Computed values

| compound | symmetry | case | functional | result |
|---|---|---|---|---|
| Sr2UNiO6 | Fm-3m | - | r²SCAN | V/N 13.6 Å³/atom |
| Ag2MgCl2Br2 | Cmmm | - | GGA-PBEsol | θD from elastic constants 172.7 K |
| RaSr2PdO5 | Immm | +1.6% axial strain in the [010] direction | GGA-PBEsol | calculated Eg 0.00 eV |
| Y6HgIn5 | Cmmm | - | r²SCAN | V/N 26.4 Å³/atom |